Relaxed structures from a DFT study of interstitial Li at the Ga core of the perfect 60° dislocation in GaAs (F-43m)

They can include metastable forms and reference structures, such as a clean host or a free molecule. Learned potentials proposed many of the starting structures, and made any amorphous part.

The defect in the dipole's cell (As288Ga288Li, charge +3), relaxed in r2SCAN:
577
Lattice="18.9511 -19.7375 -0.8986 22.6495 19.7375 0.508 0 0 16.0337" pbc="T T T"
As 24.834 -0.434 -0.241
As 23.014 -3.707 0.005
Ga 18.335 -2.876 -0.013
Ga 25.322 -2.872 0.015
Ga 23.185 -6.173 0.138
As 16.093 -3.75 0.078
As 20.642 -16.859 0.214
Ga 23.023 -16.025 0.208
As 23.189 -13.558 0.238
As 25.607 -10.277 0.23
Ga 20.933 -9.452 0.222
As 20.877 -6.99 0.158
As 27.958 -6.928 0.207
Ga 16.271 -6.191 0.219
As 30.341 -3.448 0.197
Ga 16.126 -16.033 0.273
As 16.279 -13.579 0.333
Ga 25.554 -12.769 0.252
Ga 18.584 -12.739 0.268
As 18.627 -10.283 0.269
Ga 27.954 -9.45 0.271
Ga 30.297 -6.008 0.279
Ga 14.073 -9.478 0.388
As 14.013 -7.056 0.389
Ga 11.644 -3.009 0.409
As 11.136 -0.637 0.381
As 11.787 -10.285 0.518
Ga 32.878 -2.745 0.508
Ga 9.477 -6.363 0.623
As 7.163 -7.044 0.731
As 40.418 -0.434 0.668
Ga 35.921 0.447 0.709
As 9.47 -3.982 0.752
As 33.517 -0.328 0.764
As 36.464 2.869 0.848
Ga 5.171 -2.851 0.882
Ga 1.191 0.443 1.05
Ga 32.139 3.976 1.017
Ga 34.447 7.048 0.968
As 5.704 -0.437 1.076
Ga 8.128 0.336 1.069
As 8.819 2.744 1.139
As 29.903 3.108 1.14
As 32.132 6.362 1.07
Ga 29.816 10.287 1.17
Ga 11.355 3.449 1.266
As 11.314 5.998 1.251
Ga 13.65 6.915 1.327
Ga 27.557 7.091 1.257
As 13.658 9.436 1.278
As 27.521 9.508 1.267
Ga 25.331 13.592 1.344
Ga 25.445 3.745 1.417
As 18.404 6.15 1.409
As 25.313 6.19 1.357
Ga 20.709 6.98 1.406
As 20.669 9.443 1.379
Ga 16.002 10.261 1.351
Ga 22.972 10.281 1.354
As 23.028 12.739 1.385
As 16.066 12.751 1.361
Ga 18.425 13.552 1.4
As 25.505 16.044 1.427
As 14.444 -0.537 1.541
As 16.252 2.834 1.462
As 23.211 2.859 1.505
Ga 18.554 3.685 1.492
As 18.625 16.018 1.468
Ga 20.998 16.864 1.47
As 21.368 -0.44 1.743
Ga 16.677 0.388 1.665
Ga 23.628 0.422 1.726
As 28.28 -0.362 1.773
As 19.515 -3.714 2.014
Ga 21.795 -2.881 1.979
As 26.602 -3.662 2.06
Ga 14.929 -2.92 2.062
Ga 28.946 -2.781 2.124
Ga 30.274 0.9 2.067
Ga 19.536 -16.021 2.225
Ga 22.042 -12.734 2.242
As 22.095 -10.268 2.229
Ga 24.426 -9.457 2.223
As 17.422 -7.01 2.225
As 24.389 -6.979 2.158
Ga 19.703 -6.17 2.153
Ga 26.716 -6.144 2.186
As 17.2 -16.883 2.265
As 19.712 -13.563 2.266
Ga 15.185 -12.727 2.349
As 29.118 -10.324 2.293
Ga 17.488 -9.458 2.276
As 31.477 -6.896 2.31
As 15.203 -10.293 2.378
Ga 12.873 -6.261 2.409
As 12.743 -3.85 2.395
Ga 10.642 -9.518 2.543
Ga 33.853 -6.131 2.458
As 34.015 -3.644 2.515
As 10.615 -7.12 2.602
Ga 36.452 -2.865 2.575
As 36.971 -0.434 2.699
Ga 39.351 0.421 2.684
Ga 6.075 -6.202 2.757
Ga 8.462 -3.086 2.795
Ga 32.574 0.734 2.798
As 6.16 -3.773 2.864
Ga 35.464 3.794 2.867
As 2.264 -0.412 3.05
As 33.172 3.088 2.988
As 35.542 6.214 2.951
As 9.044 -0.721 3.097
Ga 4.643 0.44 3.077
As 5.201 2.865 3.109
Ga 7.65 3.621 3.137
Ga 30.998 7.121 3.096
Ga 28.76 3.904 3.168
As 7.759 6.111 3.162
As 28.72 6.311 3.233
Ga 10.139 6.884 3.234
As 30.966 9.52 3.152
As 12.667 2.706 3.308
Ga 12.487 10.308 3.259
Ga 26.391 10.313 3.286
As 26.426 12.748 3.335
Ga 13.147 0.241 3.425
As 26.597 2.913 3.425
Ga 14.987 3.635 3.423
As 14.878 6.119 3.355
As 21.881 6.159 3.415
Ga 17.205 6.962 3.399
Ga 24.159 7.008 3.365
As 17.18 9.439 3.364
As 24.112 9.458 3.352
Ga 19.507 10.261 3.383
As 19.572 12.728 3.402
Ga 21.9 13.565 3.397
Ga 24.433 16.893 3.445
As 19.765 2.856 3.521
Ga 22.04 3.703 3.494
As 22.099 16.024 3.467
As 17.899 -0.443 3.715
Ga 20.163 0.41 3.708
Ga 27.039 0.497 3.719
As 24.821 -0.436 3.775
As 23.011 -3.71 4.013
Ga 18.334 -2.876 3.995
Ga 25.318 -2.873 4.017
Ga 23.182 -6.175 4.145
As 16.092 -3.75 4.086
As 20.643 -16.859 4.223
Ga 23.024 -16.025 4.217
As 23.19 -13.559 4.246
As 25.607 -10.277 4.238
Ga 20.931 -9.454 4.23
As 20.875 -6.992 4.167
As 27.958 -6.927 4.212
Ga 16.271 -6.191 4.227
As 30.336 -3.443 4.195
Ga 16.122 -16.034 4.279
As 16.277 -13.58 4.34
Ga 25.555 -12.768 4.26
Ga 18.582 -12.74 4.276
As 18.626 -10.284 4.277
Ga 27.954 -9.448 4.278
Ga 30.298 -6.003 4.279
Ga 14.073 -9.479 4.396
As 14.013 -7.056 4.398
Ga 11.644 -3.01 4.417
As 11.136 -0.638 4.388
As 11.787 -10.286 4.526
Ga 32.871 -2.743 4.508
Ga 9.477 -6.364 4.631
As 7.163 -7.046 4.739
As 40.424 -0.436 4.68
Ga 35.908 0.446 4.709
As 9.47 -3.983 4.76
As 33.496 -0.321 4.757
Ga 5.171 -2.851 4.891
As 36.459 2.868 4.852
Ga 32.141 3.975 5.021
Ga 34.447 7.047 4.974
As 5.702 -0.436 5.085
Ga 8.127 0.336 5.078
Ga 1.194 0.443 5.061
As 8.819 2.745 5.147
As 32.133 6.361 5.076
As 29.906 3.109 5.152
Ga 29.815 10.285 5.177
Ga 11.354 3.449 5.274
As 11.314 5.998 5.258
Ga 13.65 6.917 5.335
Ga 27.563 7.078 5.253
As 13.658 9.438 5.283
As 27.523 9.498 5.271
Ga 25.444 3.745 5.421
As 18.405 6.149 5.417
As 25.314 6.19 5.365
Ga 20.709 6.98 5.414
As 20.669 9.443 5.387
Ga 16.001 10.265 5.359
Ga 22.972 10.281 5.362
As 23.028 12.74 5.393
As 16.064 12.755 5.366
Ga 18.423 13.553 5.408
Ga 25.331 13.593 5.354
As 25.505 16.045 5.436
As 14.445 -0.537 5.55
As 16.252 2.833 5.47
As 23.21 2.859 5.514
Ga 18.555 3.684 5.5
As 18.621 16.019 5.474
Ga 20.995 16.864 5.479
Ga 16.678 0.388 5.673
Ga 23.617 0.421 5.733
As 21.361 -0.441 5.754
As 28.275 -0.364 5.769
As 19.513 -3.715 6.023
Ga 21.792 -2.882 5.985
As 26.599 -3.663 6.064
Ga 14.929 -2.92 6.07
Ga 28.941 -2.78 6.118
Ga 30.265 0.901 6.072
Ga 19.534 -16.022 6.233
Ga 22.041 -12.735 6.25
As 22.094 -10.269 6.237
Ga 24.425 -9.458 6.231
As 17.421 -7.011 6.233
As 24.388 -6.981 6.165
Ga 19.701 -6.171 6.162
Ga 26.714 -6.145 6.189
As 17.197 -16.883 6.273
As 19.71 -13.564 6.275
As 29.118 -10.325 6.3
Ga 17.487 -9.459 6.284
As 31.477 -6.896 6.313
Ga 15.184 -12.728 6.356
As 15.202 -10.293 6.386
Ga 12.873 -6.261 6.418
As 12.744 -3.85 6.403
Ga 33.852 -6.13 6.464
As 34.012 -3.642 6.518
Ga 10.642 -9.518 6.551
As 10.615 -7.12 6.61
Ga 36.449 -2.865 6.582
As 36.965 -0.433 6.702
Ga 39.347 0.422 6.69
Ga 6.075 -6.203 6.765
Ga 8.462 -3.086 6.803
Ga 32.563 0.732 6.8
As 6.161 -3.774 6.872
Ga 35.464 3.793 6.872
As 33.173 3.085 6.994
As 35.542 6.214 6.958
As 9.045 -0.721 7.104
As 2.265 -0.412 7.061
Ga 4.643 0.44 7.088
As 5.202 2.865 7.118
Ga 7.651 3.621 7.146
Ga 30.998 7.121 7.1
Ga 28.756 3.91 7.162
As 7.759 6.111 7.17
As 28.719 6.315 7.241
Ga 10.139 6.884 7.242
As 30.966 9.521 7.16
As 12.667 2.706 7.316
Ga 12.487 10.308 7.265
Ga 26.394 10.307 7.29
As 26.427 12.743 7.341
Ga 13.147 0.241 7.433
As 26.597 2.914 7.432
Ga 14.987 3.634 7.431
As 14.878 6.119 7.362
As 21.882 6.159 7.423
Ga 17.205 6.962 7.407
Ga 24.16 7.008 7.372
As 17.18 9.439 7.371
As 24.113 9.458 7.359
Ga 19.507 10.261 7.391
As 19.572 12.728 7.41
Ga 21.9 13.564 7.405
As 19.765 2.856 7.53
Ga 22.039 3.703 7.502
As 22.098 16.024 7.475
Ga 24.432 16.893 7.453
As 17.898 -0.443 7.725
Ga 20.161 0.411 7.719
Ga 27.03 0.497 7.705
As 24.816 -0.437 7.782
As 23.007 -3.711 8.02
Ga 18.335 -2.876 8.004
Ga 25.311 -2.874 8.015
As 16.093 -3.75 8.095
As 20.642 -16.859 8.231
Ga 23.023 -16.025 8.225
As 25.607 -10.279 8.246
Ga 20.931 -9.454 8.238
As 20.874 -6.992 8.175
As 27.956 -6.93 8.217
Ga 16.271 -6.191 8.236
Ga 23.182 -6.176 8.152
As 30.334 -3.45 8.194
Ga 16.122 -16.033 8.287
As 16.277 -13.58 8.349
As 23.189 -13.559 8.254
Ga 25.554 -12.77 8.268
Ga 18.582 -12.74 8.284
As 18.625 -10.284 8.285
Ga 27.953 -9.451 8.285
Ga 30.295 -6.009 8.281
Ga 14.074 -9.477 8.404
As 14.013 -7.055 8.406
Ga 11.644 -3.01 8.425
As 11.136 -0.637 8.397
As 11.789 -10.283 8.534
Ga 32.867 -2.749 8.512
Ga 9.477 -6.364 8.639
As 7.163 -7.046 8.747
As 40.416 -0.434 8.69
Ga 35.912 0.45 8.713
As 9.471 -3.983 8.768
As 33.499 -0.325 8.756
Ga 5.172 -2.852 8.899
As 36.458 2.87 8.86
Ga 32.155 3.988 9.022
Ga 34.451 7.051 8.981
As 5.705 -0.437 9.093
Ga 8.129 0.336 9.086
Ga 1.19 0.444 9.07
As 32.136 6.371 9.085
As 8.82 2.744 9.156
As 29.907 3.155 9.166
Ga 29.816 10.285 9.185
Ga 11.355 3.449 9.282
As 11.314 5.998 9.266
Ga 13.65 6.915 9.343
Ga 27.563 7.079 9.263
As 13.659 9.436 9.289
As 27.524 9.498 9.28
Ga 25.444 3.748 9.427
As 18.405 6.15 9.425
As 25.314 6.191 9.373
Ga 20.71 6.98 9.422
As 20.669 9.442 9.395
Ga 16.002 10.262 9.366
Ga 22.972 10.281 9.37
As 23.029 12.739 9.4
As 16.066 12.752 9.37
Ga 18.425 13.552 9.416
Ga 25.332 13.592 9.36
As 25.506 16.044 9.443
As 16.252 2.834 9.479
As 23.211 2.86 9.522
Ga 18.554 3.685 9.509
As 18.622 16.019 9.479
Ga 20.995 16.864 9.487
As 14.444 -0.537 9.558
Ga 16.677 0.389 9.682
Ga 23.622 0.423 9.746
As 21.365 -0.44 9.765
As 28.275 -0.363 9.775
As 19.515 -3.714 10.032
Ga 21.794 -2.881 9.995
Ga 30.256 0.946 10.003
As 26.582 -3.668 10.07
Ga 14.929 -2.919 10.079
Ga 28.915 -2.804 10.097
Ga 19.536 -16.021 10.241
As 22.094 -10.269 10.245
Ga 24.425 -9.459 10.239
As 17.422 -7.011 10.242
As 24.387 -6.982 10.174
Ga 19.702 -6.171 10.171
Ga 26.714 -6.151 10.193
As 17.197 -16.882 10.28
As 19.71 -13.563 10.283
Ga 22.041 -12.735 10.258
As 29.118 -10.327 10.309
Ga 17.487 -9.459 10.293
As 31.483 -6.903 10.311
Ga 15.183 -12.728 10.365
As 15.202 -10.294 10.395
Ga 12.874 -6.261 10.426
As 12.744 -3.849 10.412
Ga 33.86 -6.141 10.472
As 34.022 -3.652 10.515
Ga 10.643 -9.516 10.56
As 10.615 -7.119 10.618
Ga 36.457 -2.869 10.59
As 36.949 -0.433 10.714
Ga 39.343 0.423 10.704
Ga 6.075 -6.203 10.773
Ga 8.462 -3.086 10.812
Ga 32.58 0.756 10.778
As 6.161 -3.773 10.88
Ga 35.463 3.792 10.881
As 33.161 3.099 11.01
As 35.539 6.213 10.967
As 9.045 -0.721 11.113
As 2.267 -0.413 11.067
Ga 4.645 0.439 11.094
As 5.202 2.864 11.126
Ga 31 7.123 11.113
Ga 7.651 3.62 11.154
Ga 28.753 3.915 11.2
As 7.759 6.11 11.178
As 30.966 9.523 11.169
As 12.666 2.706 11.325
As 28.72 6.32 11.253
Ga 10.139 6.882 11.25
Ga 12.488 10.299 11.273
Ga 26.393 10.31 11.297
As 26.427 12.745 11.349
Ga 13.147 0.242 11.441
As 26.594 2.92 11.441
Ga 14.987 3.635 11.439
As 14.878 6.119 11.371
As 21.882 6.16 11.431
Ga 17.205 6.961 11.415
Ga 24.16 7.008 11.382
As 17.18 9.439 11.379
As 24.113 9.457 11.368
Ga 19.508 10.26 11.399
As 19.573 12.727 11.417
Ga 21.901 13.564 11.413
As 19.766 2.856 11.538
Ga 22.04 3.704 11.511
As 22.1 16.023 11.482
Ga 24.434 16.892 11.46
As 17.898 -0.443 11.733
Ga 20.161 0.411 11.728
Ga 27.046 0.512 11.731
As 24.831 -0.432 11.794
As 23.012 -3.708 12.031
Ga 18.335 -2.876 12.013
Ga 25.317 -2.868 12.035
As 16.093 -3.749 12.103
Li 30.625 -0.893 12.126
As 20.643 -16.859 12.239
Ga 23.024 -16.025 12.233
Ga 20.932 -9.453 12.247
As 20.876 -6.99 12.184
As 27.948 -6.934 12.229
Ga 16.271 -6.19 12.244
Ga 23.185 -6.174 12.162
As 30.321 -3.483 12.21
Ga 16.127 -16.032 12.296
As 23.189 -13.559 12.263
Ga 25.554 -12.771 12.277
Ga 18.583 -12.739 12.293
As 18.626 -10.283 12.294
As 25.605 -10.279 12.255
Ga 27.953 -9.458 12.295
Ga 30.302 -6.08 12.296
As 16.277 -13.578 12.358
Ga 14.074 -9.477 12.413
As 14.013 -7.055 12.415
Ga 11.644 -3.009 12.434
As 11.136 -0.637 12.405
As 11.789 -10.283 12.543
Ga 32.93 -2.793 12.536
Ga 9.477 -6.363 12.648
As 40.422 -0.436 12.694
Ga 35.912 0.458 12.73
As 7.163 -7.044 12.755
As 9.471 -3.982 12.777
As 33.433 -0.327 12.783
Ga 5.172 -2.852 12.907
As 36.457 2.876 12.87
Ga 34.451 7.051 12.992
As 5.705 -0.437 13.101
Ga 8.128 0.336 13.094
Ga 1.194 0.443 13.076
Ga 32.139 3.985 13.054
As 32.136 6.369 13.096
As 8.819 2.744 13.164
As 29.896 3.146 13.198
Ga 29.816 10.287 13.194
Ga 11.354 3.448 13.291
As 11.314 5.997 13.275
Ga 27.559 7.087 13.272
As 13.658 9.436 13.3
As 27.522 9.505 13.287
Ga 25.443 3.747 13.443
As 18.405 6.15 13.434
As 25.314 6.191 13.383
Ga 13.65 6.914 13.352
Ga 20.71 6.98 13.431
As 20.669 9.442 13.404
Ga 16.002 10.26 13.375
Ga 22.972 10.281 13.379
As 23.029 12.739 13.409
As 16.068 12.75 13.381
Ga 18.428 13.55 13.424
Ga 25.332 13.592 13.369
As 16.252 2.834 13.487
As 23.21 2.861 13.531
Ga 18.554 3.685 13.517
As 18.625 16.017 13.488
As 25.506 16.044 13.452
Ga 20.999 16.862 13.494
As 14.444 -0.537 13.567
Ga 16.677 0.389 13.691
As 21.366 -0.439 13.772
As 28.326 -0.346 13.785
Ga 23.623 0.424 13.752
As 19.516 -3.714 14.04
Ga 21.795 -2.88 14.005
As 26.599 -3.658 14.084
Ga 14.929 -2.919 14.087
Ga 19.536 -16.021 14.249
Ga 24.427 -9.456 14.249
As 24.391 -6.977 14.183
Ga 19.703 -6.17 14.179
Ga 26.719 -6.144 14.215
Ga 28.944 -2.803 14.174
As 17.197 -16.882 14.289
As 19.711 -13.562 14.291
Ga 22.042 -12.734 14.267
As 22.096 -10.267 14.254
As 29.117 -10.327 14.319
Ga 17.489 -9.457 14.302
As 17.423 -7.01 14.25
As 31.481 -6.903 14.343
Ga 30.227 1.032 14.3
Ga 15.187 -12.724 14.375
As 15.203 -10.291 14.404
Ga 12.874 -6.26 14.435
As 12.744 -3.849 14.42
Ga 33.861 -6.143 14.483
Ga 10.644 -9.515 14.569
As 10.616 -7.118 14.627
As 34.03 -3.656 14.557
Ga 36.463 -2.869 14.6
As 36.956 -0.434 14.719
Ga 39.347 0.424 14.703
Ga 6.075 -6.203 14.782
Ga 8.462 -3.086 14.82
As 6.161 -3.773 14.889
Ga 32.566 0.75 14.874
Ga 35.475 3.801 14.898
As 33.184 3.099 15.017
As 35.544 6.219 14.978
As 9.045 -0.721 15.121
As 2.266 -0.413 15.076
Ga 4.645 0.439 15.103
As 5.202 2.864 15.135
Ga 31.002 7.128 15.123
Ga 7.651 3.62 15.163
Ga 28.749 3.952 15.208
As 7.758 6.11 15.187
As 30.968 9.527 15.178
As 12.666 2.706 15.333
As 28.715 6.347 15.268
Ga 10.139 6.881 15.259
Ga 12.488 10.299 15.285
Ga 26.392 10.31 15.308
Ga 14.987 3.635 15.448
As 14.878 6.119 15.38
As 21.882 6.159 15.44
Ga 17.205 6.961 15.424
Ga 24.16 7.009 15.391
As 17.18 9.439 15.389
As 24.112 9.458 15.377
Ga 19.508 10.26 15.408
As 19.573 12.727 15.427
As 26.426 12.746 15.358
Ga 21.901 13.564 15.422
Ga 13.146 0.241 15.45
As 19.765 2.856 15.547
As 26.602 2.919 15.451
Ga 22.039 3.704 15.521
As 22.099 16.023 15.491
Ga 24.433 16.892 15.469
As 17.898 -0.443 15.741
Ga 20.162 0.411 15.735
Ga 27.053 0.505 15.764
